First-principles data

compound, symmetry, system, method, calculated smallest direct bandgap minus fundamental bandgap of an isolated layer [eV], monolayer ionization potential [eV], work function difference ΔΦ between the two faces of a free-standing layer [eV], calculated Eg(monolayer) − Eg(bulk) [eV], areal magnetization of an isolated monolayer [μB per nm²]
hexagonal indium(III) selenide, P6_3mc, -, optB86b-vdW, 0.23, 6.29, 0.00, 0.31, 0
Al4O3(AsO4)2, R32, -, r²SCAN+D4, 0.00, 10.12, 0.00, 1.03, 0
CrSiS3, C2/m, -, r²SCAN+rVV10, 0.11, 6.33, 0.00, 0.27, 0
AlSiS, R-3m, orbitals: Al S Si, r²SCAN+D4, 0.70, 4.78, 0.00, 0.14, 0
MoNS, R-3m, orbitals: Mo N S, r²SCAN+rVV10, 0.05, 5.78, 0.00, 0.16, 0